At the MACE-MPA-0 (machine-learned potential) level, CaPtPb2O6 (Cmmm) (uniaxial strain ε = +4.5% along [100]) shows a volume of 15.2 Å³ per atom. At the PET-MAD-S 1.6 (machine-learned potential) level, LaScAuSi2 (I-4m2) shows a bulk modulus of 83 GPa.